## C-type yttrium(III) oxide, F-Ca pair (F_{O}–Ca_{Y}), charge 0, on the Y site with 6 O at 2.28 Å, atom: Ca with 5 O at 2.29 to 2.36 Å and 1 F at 2.43 Å, part of the defect
r²SCAN results
net Bader charge on Ca in the ground state: 1.57 e